First-principles data

cubic Cu (Fm-3m), suspended 1.68 nm diameter [100]-oriented nanowire, 69-atom repeat unit by r2SCAN => density of states at the Fermi level 0.312 states/(eV atom)
Ir (Fm-3m), free-standing 1.16 nm thick (100) film, 6 atomic layers, with 6.7 O atoms/nm² adsorbed in an ordered layer on the top face by RPBE on rescaled r²SCAN geometries => DOS(EF) normalised by the number of atoms in the conductor 1.16 states/(eV atom)